Simulation summary

crystal  symmetry  method  300 K resistivity of 8-nm-wide square nanowires calculated with the r²SCAN functional [micro-ohm cm]
Ag4Pd5Sm  Cmmm  DFT (r2SCAN)  20.8